Simulation summary

| formula | symmetry | system | method | remark | workfunction [eV] | measured |
|---|---|---|---|---|---|---|
| NiCu | Pm-3m | (110) surface, 7.9 Å film | LDA | - | 5.27 | - |
| (10$\bar{1}$1) rhombohedral B$_6$P surface | R$\bar{3}$m, No. 166 | 9.5-Å-thick slab | PBE | - | 5.76 | - |
| (001) fcc Yb surface | Fm$\bar{3}$m, No. 225 | 16.1-Å-thick slab | RPBE | - | 2.07 | Yb (Fm-3m): work function = 2.59 eV (photoelectric) |
| GeO2 | I41/amd | (001) surface, 9.1 Å film | PBEsol | - | 6.66 | GeO2 (rutile, P42/mnm): work function = 5.5 eV |
| (110) orthorhombic SnHgTi$_2$ surface | Pmmm, No. 47 | 7.3-Å-thick slab | revPBE | - | 4.05 | - |
| FeRh | - | (110) film, about 8 Å thick, with Mg for the outermost Fe | PBEsol | - | 4.20 | - |
| (0001) hexagonal Au$_3$Sc surface | P6$_3$/mmc, No. 194 | 12.0-Å-thick slab | PBE | - | 4.37 | - |
| (001) cubic MnS$_2$ surface | Fd$\bar{3}$m, No. 227 | 9.3-Å-thick slab | LDA | - | 5.43 | - |
| Si$_3$C | - | slab cut parallel to the (11$\bar{2}$0) plane, thickness: approx. 8 Å | PBE | - | 4.65 | - |
| Ta3CN2 | Amm2 | (010) surface, 9.2 Å film | r2SCAN | - | 4.55 | - |
| (010) marcasite-type RuSb$_2$ surface | - | 13.3-Å-thick slab | LDA | - | 4.77 | - |
| TiZrSe$_2$Te$_2$ | - | free-standing 2D crystal | PBE | doubtful | 4.97 | - |